* HfMgO5Ti [Amm2]: PBEsol enthalpy of formation -3.3 eV/atom
* CN4TiW4 [P3m1]: SevenNet-l3i5 (machine-learned potential) enthalpy of formation -0.4 eV/atom
* Zn2SeTe [R-3m]: PBEsol enthalpy of formation -0.3 eV/atom
* Ca3CdCu2O6 [P2/m]: r2SCAN enthalpy of formation -2.0 eV/atom